Computed values

PbGe5O12 in P2, (031) surface / r²SCAN / surface energy per unit area: 1.11 J/m²
RhIrP in F-43m, cubic, (111) surface / r²SCAN / surface energy per unit area: 1.87 J/m²
CaAl2TiN4 in R-3m, rhombohedral, (01-12) surface / r²SCAN / surface energy per unit area: 1.11 J/m²
CdZn2I6 in Fdd2, (311) surface / r2SCAN+rVV10 / surface energy per unit area: 0.18 J/m²
Cs2Au3 in Immm, (019) surface / r2SCAN+rVV10 / surface energy per unit area: 0.35 J/m²
Li3Cd2SiAs in P-4m2, (201) surface / r²SCAN (remark: may be polar) / surface energy per unit area: 0.66 J/m²
VNiBe2 in Fm-3m, cubic, (311) surface / PBEsol / surface energy per unit area: 2.55 J/m²
K3Pb5ThF17 in P1, triclinic, (310) surface / r²SCAN / surface energy per unit area: 0.37 J/m²